First-principles data

DD-PBE0 on HSE06 geometries predicts that a zinc vacancy defect next to magnesium replacing zinc in wurtzite zinc oxide (charge +1, spin 3/2, about Cs symmetry, nucleus: Zn with 4 O at 1.94 to 2.00 Å, 2.0 Å from the atom with the most spin, mean of 2 alike, the lower in isotropic coupling's size of 2 such) has a ⁶⁷Zn quadrupolar coupling constant CQ of 16.6 MHz and an atomic spin population (Voronoi partitioning) of 0.006 electrons.